First-principles data

[r²SCAN] YCo3GeB (space group P6/mmm): shear modulus = 109 GPa, E-modulus = 272 GPa
[r²SCAN] NaFe2GeN (space group Cmcm): shear modulus = 33 GPa, E-modulus = 87 GPa
[r²SCAN+U+rVV10] MnIn2I8 (space group C2/c): shear modulus = 6 GPa, E-modulus = 16 GPa
[r²SCAN] Ba4Bi2O9 (space group P-1): shear modulus = 26 GPa, E-modulus = 70 GPa
[r²SCAN+rVV10] Pb2TeSe (space group R-3m): shear modulus = 28.6 GPa, E-modulus = 72 GPa
[r²SCAN] Rb3SbSe3 (space group P213): shear modulus = 7 GPa, E-modulus = 17 GPa
[r²SCAN+rVV10] AgAl(SO4)2 (space group C2/m): shear modulus = 35 GPa, E-modulus = 88 GPa
[r²SCAN] Ca5SeS4 (space group I4/mmm): shear modulus = 42 GPa, E-modulus = 101 GPa
[r²SCAN] HgAs2O6 (space group P-31m): shear modulus = 45 GPa, E-modulus = 122 GPa
[r²SCAN] Li2Ca4Si4O13 (space group P-1): shear modulus = 32 GPa, E-modulus = 81 GPa
[r²SCAN] ZnCo2O3(O2) (space group C2/m): shear modulus = 52 GPa, E-modulus = 138 GPa
[r²SCAN] Ag3Hf2F14 (space group P-1): shear modulus = 21 GPa, E-modulus = 52 GPa
[r²SCAN] Ba2NiH5 (space group I4mm): shear modulus = 22 GPa, E-modulus = 57 GPa
[GGA-PBEsol] NiAs-type nickel bismuthide (space group P63/mmc): shear modulus = 43 GPa, E-modulus = 114 GPa
[r²SCAN+rVV10] BiSc(BO3)2 (space group R-3): shear modulus = 64 GPa, E-modulus = 169 GPa
[r²SCAN] K6MnTe4 (space group P63mc): shear modulus = 8 GPa, E-modulus = 21 GPa